HISS gives fluorine incorporated in place of oxygen in the amorphous InGaZnO4 network (at an O site originally bonded to Zn at 1.91 Å, In at 2.09 Å, In at 2.18 Å, In at 2.27 Å) (remark: a learned potential made the glass; not checked against measurements; one site in one model) a transition level below conduction band (+1/-1) of -0.17 eV.
ωB97M(2)//PBE0-D3(BJ) predicts that the gas-phase reaction Cr(CO)5(thf) → Cr(CO)4(thf) + CO (thf: tetrahydrofuran) (remark: this method missed its lab check) has a bond dissociation enthalpy at 298 K of 136.8 kJ/mol.